Computed values

At the DFT-PBEsol level, polar orthorhombic (Pca21) Hf0.5Zr0.5O2 with Ta on 3.12% of the cation sites and N on 1.56% of the anion sites (stress-free, one quasi-random Zr16Hf15TaO63N cell) (remark: not checked against measurements) shows an ε_∞ (mean) of 5.43. At the DFT-PBEsol level, t-HfO2:Gd (P42/nmc) with 6.25% Gd on the cation sublattice and 1.56% charge-compensating V_O on the O sublattice (Hf30Gd2O63 SQS supercell, one configuration, matched to the polar phase's (001) plane at +1% biaxial strain, own lowest-energy orientation) (remark: not checked against measurements; the tetragonal cell is distorted, and is tetragonal only on average) shows an ε_∞ (mean) of 4.84. At the r2SCAN+rVV10 level, the polar Pca2₁ phase of HfO2 with 9.38 cat.% Zn and compensating vacancies on 4.69% of O sites (no applied stress, one SQS realization with cell contents Hf29Zn3O61) (remark: not checked against measurements) shows an ε_∞ (mean) of 4.64. According to DFT (LDA), t-Hf0.5Zr0.5O2:Nd (P42/nmc) with 18.8% Nd on the cation sublattice and 4.69% charge-compensating V_O on the O sublattice (no applied stress, one SQS realization with cell contents Hf13Zr13Nd6O61) (remark: not checked against measurements; the tetragonal cell is distorted, and is tetragonal only on average; the cell is held, and may deform if free; nearer to cubic than to tetragonal) has an ε_∞ (mean) of 5.21. At the DFT-HSE06 level, monoclinic (P21/c) HfO2 with Nb on 12.5% of the cation sites and N on 6.25% of the anion sites (stress-free, one quasi-random Hf28Nb4O60N4 cell) (remark: not checked against measurements) shows an ε_∞ (mean) of 4.66. At the DFT (LDA) level, HfO2 in the tetragonal P42/nmc phase with 6.25% lanthanum and 6.25% niobium substitution on the cation sublattice (Hf28La2Nb2O64 SQS supercell, one configuration, matched to the polar phase's (001) plane at 0% biaxial strain, own lowest-energy orientation) (remark: not checked against measurements) shows an ε_∞ (mean) of 5.27. At the r2SCAN+rVV10 level, tetragonal Hf0.5Zr0.5O2:Si (P42/nmc, Si at 12.5% of cations) (no applied stress, one SQS realization with cell contents Hf14Zr14Si4O64) (remark: not checked against measurements; the tetragonal cell is distorted, and is tetragonal only on average; the cell is held, and may deform if free) shows an ε_∞ (mean) of 4.68. At the r2SCAN+rVV10 level, P42/nmc-phase HfO2 with 6.25% Al and 6.25% Y cation substitution, compensated by vacancies on 3.12% of the O sites (no applied stress, one SQS realization with cell contents Hf28Al2Y2O62) (remark: not checked against measurements; the tetragonal cell is distorted, and is tetragonal only on average) shows an ε_∞ (mean) of 4.56. According to DFT-PBEsol, tetragonal HfO2:Si (P42/nmc, Si at 6.25% of cations) (Hf30Si2O64 SQS supercell, one configuration, matched to the polar phase's (111) plane at -2% biaxial strain, own lowest-energy orientation) (remark: not checked against measurements; the tetragonal cell is distorted, and is tetragonal only on average) has an ε_∞ (mean) of 4.97. According to DFT (LDA), ZrO2 in the tetragonal P42/nmc phase with 12.5% aluminum and 6.25% molybdenum substitution on the cation sublattice (no applied stress, one SQS realization with cell contents Zr26Al4Mo2O64) (remark: not checked against measurements; the tetragonal cell is distorted, and is tetragonal only on average) has an ε_∞ (mean) of 5.49. According to DFT (LDA), tetragonal Hf0.5Zr0.5O2:Ce (P42/nmc, Ce at 6.25% of cations) (Hf15Zr15Ce2O64 SQS supercell, one configuration, matched to the polar phase's (111) plane at -2% biaxial strain, own lowest-energy orientation) (remark: not checked against measurements; the tetragonal cell is distorted, and is tetragonal only on average) has an ε_∞ (mean) of 5.40. At the r2SCAN+rVV10 level, t-ZrO2:In (P42/nmc) with 12.5% In on the cation sublattice and 3.12% charge-compensating V_O on the O sublattice (no applied stress, one SQS realization with cell contents Zr28In4O62) (remark: not checked against measurements) shows an ε_∞ (mean) of 5.01. At the DFT-PBEsol level, the polar Pca2₁ phase of Hf0.5Zr0.5O2 with 12.5 cat.% Al and compensating vacancies on 3.12% of O sites (no applied stress, one SQS realization with cell contents Hf14Zr14Al4O62) (remark: not checked against measurements; a more distorted form of the stress-free polar phase is lower) shows an ε_∞ (mean) of 5.09. According to DFT-r2SCAN, t-Hf0.5Zr0.5O2:Ca (P42/nmc) with 6.25% Ca on the cation sublattice and 3.12% charge-compensating V_O on the O sublattice (Hf15Zr15Ca2O62 SQS supercell, one configuration, matched to the polar phase's (111) plane at 0% biaxial strain, own lowest-energy orientation) (remark: not checked against measurements; the tetragonal cell is distorted, and is tetragonal only on average) has an ε_∞ (mean) of 4.76. At the r2SCAN+rVV10 level, Hf0.5Zr0.5O2 in the tetragonal P42/nmc phase with 12.5% yttrium and 12.5% tantalum substitution on the cation sublattice (no applied stress, one SQS realization with cell contents Hf12Zr12Y4Ta4O64) (remark: not checked against measurements) shows an ε_∞ (mean) of 4.88. According to r2SCAN+rVV10, t-ZrO2:Er (P42/nmc) with 6.25% Er on the cation sublattice and 1.56% charge-compensating V_O on the O sublattice (Zr30Er2O63 SQS supercell, one configuration, matched to the polar phase's (001) plane at -2% biaxial strain, own lowest-energy orientation) (remark: not checked against measurements) has an ε_∞ (mean) of 5.05. According to DFT-r2SCAN, tetragonal (P42/nmc) ZrO2 with Ge on 6.25% of the cation sites (clamped to the polar phase's (001) plane at -3% biaxial strain, in its own lowest orientation, one quasi-random Zr30Ge2O64 cell) (remark: not checked against measurements; the tetragonal cell is distorted, and is tetragonal only on average) has an ε_∞ (mean) of 4.95. According to DFT-r2SCAN, t-HfO2:Y (P42/nmc) with 6.25% Y on the cation sublattice and 1.56% charge-compensating V_O on the O sublattice (Hf30Y2O63 SQS supercell, one configuration, matched to the polar phase's (111) plane at +2% biaxial strain, own lowest-energy orientation) (remark: not checked against measurements; the tetragonal cell is distorted, and is tetragonal only on average) has an ε_∞ (mean) of 4.62. At the DFT-PBEsol level, tetragonal Hf0.5Zr0.5O2 (P42/nmc) (Hf16Zr16O64 SQS supercell, one configuration, matched to the polar phase's (001) plane at 0% biaxial strain, own lowest-energy orientation) (remark: not checked against measurements) shows an ε_∞ (mean) of 5.35. At the DFT-PBEsol level, tetragonal (P42/nmc) HfO2 with Sr on 3.12% of the cation sites and compensating vacancies on 1.56% of the O sites (clamped to the polar phase's (111) plane at +2% biaxial strain, in its own lowest orientation, one quasi-random Hf31SrO63 cell) (remark: not checked against measurements; the tetragonal cell is distorted, and is tetragonal only on average) shows an ε_∞ (mean) of 5.05. At the r2SCAN+rVV10 level, P21/c ZrO2 with 12.5% of the cations replaced by Si (no applied stress, one SQS realization with cell contents Zr28Si4O64) (remark: not checked against measurements; the monoclinic phase is strongly distorted; a more distorted form of the stress-free monoclinic phase is lower) shows an ε_∞ (mean) of 4.71. At the r2SCAN+rVV10 level, tetragonal (P42/nmc) Hf0.5Zr0.5O2 with Gd on 12.5% of the cation sites and compensating vacancies on 3.12% of the O sites (clamped to the polar phase's (111) plane at -2% biaxial strain, in its own lowest orientation, one quasi-random Hf14Zr14Gd4O62 cell) (remark: not checked against measurements; the tetragonal cell is distorted, and is tetragonal only on average; nearer to cubic than to tetragonal) shows an ε_∞ (mean) of 4.83. According to DFT-PBEsol, tetragonal (P42/nmc) ZrO2 with Ge on 3.12% of the cation sites (stress-free, one quasi-random Zr31GeO64 cell) (remark: not checked against measurements) has an ε_∞ (mean) of 5.56. According to DFT-HSE06, HfO2 in the tetragonal P42/nmc structure with Ta replacing 3.12% of the cations and N replacing 1.56% of the anions (no applied stress, one SQS realization with cell contents Hf31TaO63N) (remark: not checked against measurements; the tetragonal cell is distorted, and is tetragonal only on average; the cell is held, and may deform if free) has an ε_∞ (mean) of 4.43.